DFT results

PBE predicts that VFeNiB [I-4] has a maximum atom-resolved spin moment of 1.580 μ_B. WC gives zinc-blende GeC [F-43m] (-0.75% biaxial strain in the (110) plane) a volume of 12.0 A^3/atom. PBE+D3(BJ) gives GaSbSeTe2 [R3m] a near-Fermi-level density of states (DOS, window half-width ≈ 0.2 eV) of 0.179 states/eV per atom. MACE-MPA-0+D3(BJ) (machine-learned potential) predicts that GaInS2 [R3m] has a compression modulus of 36 GPa. PBE+D3 gives In2Si2O7 [C2/m] (ε_[100] = +1.2%, uniaxial) an energy relative to the unstrained structure of 1.054 meV atom⁻¹ and a uniaxial normal stress (compression negative) of 2.272 GPa. PBEsol gives monoclinic HfO2 [P21/c] (-3% uniaxial strain along [001]) an energy relative to the unstrained structure of 6.365 meV atom⁻¹ and a uniaxial normal stress (compression negative) of -5.644 GPa. PBEsol predicts that a sheet of PbO (+3% uniaxial strain in its plane, at right angles to a shortest lattice vector) has an electron affinity (EA) of 2.03 eV. PBEsol gives IrRuNa4O6 [C2] a maximum atom-resolved spin moment of 1.507 μ_B. WC gives Al9NbTaTi [Fmm2] a near-Fermi-level density of states (DOS, window half-width ≈ 0.4 eV) of 0.269 states/eV per atom. Measurements on In2Au (Fm-3m) find a Debye temperature of 187 K (CaF2 type, calorimetric, extrapolated to 0 K). PET-MAD-S 1.6 (machine-learned potential) gives fluorite-type In2Au a vL (polycrystal) of 2.893 km/s, an aggregate shear-wave velocity VS of 1.233 km/s and a Debye temperature (elastic) of 144.5 K. PBE+D3(BJ) predicts that CdZnO2 [P3m1] (remark: doubtful: so small a gap may close between the k-points) has a theoretical Eg of 0.04 eV. MACE-MPA-0 (machine-learned potential) predicts that Cu3Pt2Co3 [P-4m2] (ε_[001] = +1.5%, uniaxial) has a volume of 12.7 A^3/atom. rev-vdW-DF2 gives SnGe4S3Te2 [R3m] (-4.5% uniaxial strain along [1-100]) a volume of 23.9 A^3/atom. PBEsol gives cubic PbCsF3 [Pm-3m] (remark: doubtful) a hole conductivity effective mass (directional harmonic mean) of 0.329 m_0. r²SCAN gives InAlSb2 [P3m1] (+1.5% uniaxial strain along [11-20], other dimensions held) a theoretical minimum direct energy gap of 0.728 eV. PBE predicts that TiRuO4 [P21/c] has a near-Fermi-level density of states (DOS, window half-width ≈ 0.4 eV) of 0.637 states/eV per atom, a spin polarization ratio near the Fermi energy of -16.74 % and a maximum atom-resolved spin moment of 0.413 μ_B.